InAs (space group F-43m) doped with 2.8×10²⁰ cm⁻³ Cd occupying 1.56% of the In sublattice, periodic array of neutral dopants, at the undoped r2SCAN+rVV10 lattice, no spin-orbit coupling; TASK on r2SCAN geometries (remark: not checked against measurements); Fermi level depth below the valence band maximum (undoped host, rigid-band approximation, same hole concentration) 0.119 eV; rigid-band DOS at EF of the host at the same p-type carrier concentration 3.6e+21 per eV per cm³
2H-WS₂:Ta (P63/mmc, [Ta] = 5.7×10²⁰ cm⁻³, 3.12% of W sites), bulk layered crystal, periodic array of neutral dopants, at the undoped r2SCAN+rVV10 lattice, no spin-orbit coupling; r2SCAN on r2SCAN+rVV10 geometries (remark: not checked against measurements); Fermi level position below the valence band maximum 0.325 eV; Fermi level position below the conduction band minimum 1.439 eV
SiGe (space group F-43m) doped with 8.7×10²⁰ cm⁻³ Ga occupying 3.7% of the Si sublattice, ordered alloy, periodic array of neutral dopants, at the undoped r2SCAN lattice, no spin-orbit coupling; HSE06 on r2SCAN geometries (remark: not checked against measurements); EV − EF (undoped host with the same number of holes in jellium) 0.334 eV
heavily In-doped Si₃Ge (P-4m2) with 2.08% substitution on the Si sublattice (7.5×10²⁰ cm⁻³), ordered alloy, periodic array of neutral dopants, site beside 2 Si and 2 Ge, at the undoped r2SCAN lattice, site symmetry mm2, no spin-orbit coupling; LAK on r2SCAN geometries (remark: not checked against measurements; another form is close in energy, and other methods may prefer it); EV − EF (undoped host with the same number of holes in jellium) 0.278 eV
2H-WS₂:P (P63/mmc, [P] = 3.7×10²⁰ cm⁻³, 1% of S sites), bulk layered crystal, periodic array of neutral dopants, at the undoped r2SCAN+rVV10 lattice, no spin-orbit coupling; LAK on r2SCAN+rVV10 geometries (remark: not checked against measurements); Fermi level depth below the valence band maximum (undoped host, rigid-band approximation, same hole concentration) 0.277 eV; rigid-band DOS at EF of the host at the same p-type carrier concentration 2.1e+21 per eV per cm³
2H-MoS2 (P63/mmc) with Ta on 2% of the Mo sites (3.7×10²⁰ cm⁻³), bulk layered crystal, periodic array of neutral dopants, at the undoped r2SCAN+rVV10 lattice, no spin-orbit coupling; r2SCAN on r2SCAN+rVV10 geometries (remark: not checked against measurements); Fermi level position below the valence band maximum 0.223 eV; Fermi level position below the conduction band minimum 1.229 eV
Si-doped GaAs (F-43m, 6.25% of As sites substituted, 1.4×10²¹ cm⁻³), periodic array of neutral dopants, at the undoped r2SCAN lattice, no spin-orbit coupling; LAK on r2SCAN geometries (remark: not checked against measurements); Fermi level depth below the valence band maximum (undoped host, rigid-band approximation, same hole concentration) 0.342 eV; rigid-band DOS at EF of the host at the same p-type carrier concentration 6.5e+21 per eV per cm³
SiGe (space group F-43m) doped with 2.2×10²⁰ cm⁻³ Ga occupying 0.926% of the Ge sublattice, ordered alloy, periodic array of neutral dopants, at the undoped r2SCAN lattice, no spin-orbit coupling; TASK on r2SCAN geometries (remark: not checked against measurements); Fermi level position below the valence band maximum 0.149 eV; Fermi level position below the conduction band minimum 1.228 eV
GaN (P63mc) with Zn on 1.39% of the Ga sites (6.1×10²⁰ cm⁻³), periodic array of neutral dopants, at the undoped r2SCAN lattice, no spin-orbit coupling; TASK on r2SCAN geometries (remark: not checked against measurements); EV − EF (undoped host with the same number of holes in jellium) 0.105 eV
c-Ge (Fd-3m) containing 1.4×10²¹ B atoms per cm³ on lattice sites (3.12 at.%), periodic array of neutral dopants, at the undoped r2SCAN lattice, no spin-orbit coupling, conduction band edge taken at L; r²SCAN (remark: not checked against measurements); EV − EF (undoped host with the same number of holes in jellium) 0.492 eV
Si3Ge (P-4m2) with In on 4.17% of the Si sites (1.5×10²¹ cm⁻³), ordered alloy, periodic array of neutral dopants, site beside 2 Si and 2 Ge, at the undoped r2SCAN lattice, site symmetry mm2, no spin-orbit coupling; r²SCAN (remark: not checked against measurements; another form is close in energy, and other methods may prefer it); Fermi level depth below the valence band maximum (undoped host, rigid-band approximation, same hole concentration) 0.430 eV; rigid-band DOS at EF of the host at the same p-type carrier concentration 5.9e+21 per eV per cm³
heavily B-doped Si₃Ge (P-4m2) with 6.25% substitution on the Ge sublattice (7.5×10²⁰ cm⁻³), ordered alloy, periodic array of neutral dopants, at the undoped r2SCAN lattice, no spin-orbit coupling; HSE06 on r2SCAN geometries (remark: not checked against measurements); Fermi level position below the valence band maximum 0.287 eV; Fermi level position below the conduction band minimum 1.166 eV
GaN (P63mc) with Be on 6.25% of the Ga sites (2.7×10²¹ cm⁻³), periodic array of neutral dopants, at the undoped r2SCAN lattice, no spin-orbit coupling; TASK on r2SCAN geometries (remark: not checked against measurements; the Fermi level is uncertain); Fermi level position below the valence band maximum 0.240 eV; Fermi level position below the conduction band minimum 3.258 eV
GaAs (F-43m) with Zn on 1.56% of the Ga sites (3.4×10²⁰ cm⁻³), periodic array of neutral dopants, at the undoped r2SCAN lattice, no spin-orbit coupling; TASK on r2SCAN geometries (remark: not checked against measurements); Fermi level position below the valence band maximum 0.147 eV; Fermi level position below the conduction band minimum 1.667 eV
SiGe (F-43m) with B on 3.12% of the Si sites (7.3×10²⁰ cm⁻³), ordered alloy, periodic array of neutral dopants, at the undoped r2SCAN lattice, no spin-orbit coupling; r²SCAN (remark: not checked against measurements); Fermi level depth below the valence band maximum (undoped host, rigid-band approximation, same hole concentration) 0.296 eV; rigid-band DOS at EF of the host at the same p-type carrier concentration 4e+21 per eV per cm³
2H-WSe2 (P63/mmc) with As on 1% of the Se sites (3.2×10²⁰ cm⁻³), bulk layered crystal, periodic array of neutral dopants, at the undoped r2SCAN+rVV10 lattice, no spin-orbit coupling; TASK on r2SCAN+rVV10 geometries (remark: not checked against measurements); Fermi level depth below the valence band maximum (undoped host, rigid-band approximation, same hole concentration) 0.210 eV; rigid-band DOS at EF of the host at the same p-type carrier concentration 2.4e+21 per eV per cm³
Si (Fd-3m) with Al on 1.85% of the Si sites (9.2×10²⁰ cm⁻³), periodic array of neutral dopants, at the undoped r2SCAN lattice, no spin-orbit coupling; LAK on r2SCAN geometries (remark: not checked against measurements); Fermi level depth below the valence band maximum (undoped host, rigid-band approximation, same hole concentration) 0.283 eV; rigid-band DOS at EF of the host at the same p-type carrier concentration 5.2e+21 per eV per cm³
P63mc 4H-SiC with 6.25% Al occupancy of the Si sublattice (3.0×10²¹ cm⁻³), periodic array of neutral dopants, site beside 4 C (hexagonal), at the undoped r2SCAN lattice, site symmetry 3m, no spin-orbit coupling; HSE06 on r2SCAN geometries (remark: not checked against measurements; another form is close in energy, and other methods may prefer it); Fermi level depth below the valence band maximum (undoped host, rigid-band approximation, same hole concentration) 0.347 eV; rigid-band DOS at EF of the host at the same p-type carrier concentration 1.4e+22 per eV per cm³
Ge:Al (Fd-3m, [Al] = 8.1×10²⁰ cm⁻³, 1.85% of Ge sites), periodic array of neutral dopants, at the undoped r2SCAN lattice, no spin-orbit coupling, conduction band edge taken at L; HSE06 on r2SCAN geometries (remark: not checked against measurements); EV − EF (undoped host with the same number of holes in jellium) 0.367 eV
2H-MoSe₂:V (P63/mmc, [V] = 3.2×10²⁰ cm⁻³, 2% of Mo sites), bulk layered crystal, periodic array of neutral dopants, at the undoped r2SCAN+rVV10 lattice, no spin-orbit coupling; r2SCAN on r2SCAN+rVV10 geometries (remark: not checked against measurements); Fermi level depth below the valence band maximum (undoped host, rigid-band approximation, same hole concentration) 0.180 eV; rigid-band DOS at EF of the host at the same p-type carrier concentration 2.7e+21 per eV per cm³
3C-SiC (F-43m) with B on 3.7% of the Si sites (1.8×10²¹ cm⁻³), periodic array of neutral dopants, at the undoped r2SCAN lattice, no spin-orbit coupling; TASK on r2SCAN geometries (remark: not checked against measurements); EV − EF (undoped host with the same number of holes in jellium) 0.187 eV
Si:In (Fd-3m, [In] = 2.3×10²⁰ cm⁻³, 0.463% of Si sites), periodic array of neutral dopants, at the undoped r2SCAN lattice, no spin-orbit coupling; r²SCAN (remark: not checked against measurements); Fermi level depth below the valence band maximum (undoped host, rigid-band approximation, same hole concentration) 0.118 eV; rigid-band DOS at EF of the host at the same p-type carrier concentration 3e+21 per eV per cm³
P63mc 4H-SiC with 2.08% Ga occupancy of the Si sublattice (1.0×10²¹ cm⁻³), periodic array of neutral dopants, site beside 4 C (hexagonal), at the undoped r2SCAN lattice, site symmetry 3m, no spin-orbit coupling; HSE06 on r2SCAN geometries (remark: not checked against measurements; another form is close in energy, and other methods may prefer it); Fermi level position below the valence band maximum 0.160 eV; Fermi level position below the conduction band minimum 3.227 eV
hexagonal GaN (P63mc) in which Mg substitutes for 2.08% of the Ga (dopant concentration 9.2×10²⁰ cm⁻³), periodic array of neutral dopants, at the undoped r2SCAN lattice, no spin-orbit coupling; r²SCAN (remark: not checked against measurements); EV − EF (undoped host with the same number of holes in jellium) 0.133 eV
2H-MoSe₂:Nb (P63/mmc, [Nb] = 3.2×10²⁰ cm⁻³, 2% of Mo sites), bulk layered crystal, periodic array of neutral dopants, at the undoped r2SCAN+rVV10 lattice, no spin-orbit coupling; r2SCAN on r2SCAN+rVV10 geometries (remark: not checked against measurements); EV − EF (undoped host with the same number of holes in jellium) 0.179 eV
InAs (space group F-43m) doped with 6.6×10²⁰ cm⁻³ Be occupying 3.7% of the In sublattice, periodic array of neutral dopants, at the undoped r2SCAN+rVV10 lattice, no spin-orbit coupling; HSE06 on r2SCAN geometries (remark: not checked against measurements); Fermi level depth below the valence band maximum (undoped host, rigid-band approximation, same hole concentration) 0.212 eV; rigid-band DOS at EF of the host at the same p-type carrier concentration 4.8e+21 per eV per cm³
P63mc 4H-SiC with 2.78% B occupancy of the Si sublattice (1.3×10²¹ cm⁻³), periodic array of neutral dopants, site beside 4 C (hexagonal), at the undoped r2SCAN lattice, site symmetry 3m, no spin-orbit coupling; HSE06 on r2SCAN geometries (remark: not checked against measurements; another form is close in energy, and other methods may prefer it); Fermi level position below the valence band maximum 0.218 eV; Fermi level position below the conduction band minimum 3.233 eV
SiGe (F-43m) with Al on 3.7% of the Ge sites (8.7×10²⁰ cm⁻³), ordered alloy, periodic array of neutral dopants, at the undoped r2SCAN lattice, no spin-orbit coupling; r²SCAN (remark: not checked against measurements); Fermi level depth below the valence band maximum (undoped host, rigid-band approximation, same hole concentration) 0.328 eV; rigid-band DOS at EF of the host at the same p-type carrier concentration 4.3e+21 per eV per cm³
SiC (polytype 4H, P63mc) with 7.6×10²⁰ cm⁻³ of Ga impurities at 1.56% occupancy of the Si sublattice, periodic array of neutral dopants, site beside 4 C (hexagonal), at the undoped r2SCAN lattice, site symmetry 3m, no spin-orbit coupling; HSE06 on r2SCAN geometries (remark: not checked against measurements; another form is close in energy, and other methods may prefer it); EV − EF (undoped host with the same number of holes in jellium) 0.149 eV
Mg-doped InAs (F-43m, 6.25% of In sites substituted, 1.1×10²¹ cm⁻³), periodic array of neutral dopants, at the undoped r2SCAN+rVV10 lattice, no spin-orbit coupling; r²SCAN (remark: not checked against measurements); EV − EF (undoped host with the same number of holes in jellium) 0.280 eV
InAs (space group F-43m) doped with 5.6×10²⁰ cm⁻³ Cd occupying 3.12% of the In sublattice, periodic array of neutral dopants, at the undoped r2SCAN+rVV10 lattice, no spin-orbit coupling; HSE06 on r2SCAN geometries (remark: not checked against measurements); Fermi level position below the valence band maximum 0.187 eV; Fermi level position below the conduction band minimum 0.553 eV
4H-SiC (P63mc) with B on 2.08% of the C sites (1.0×10²¹ cm⁻³), periodic array of neutral dopants, site beside 4 Si (quasi-cubic), at the undoped r2SCAN lattice, site symmetry 3m, no spin-orbit coupling; r²SCAN (remark: not checked against measurements; another form is close in energy, and other methods may prefer it); Fermi level position below the valence band maximum 0.105 eV; Fermi level position below the conduction band minimum 2.576 eV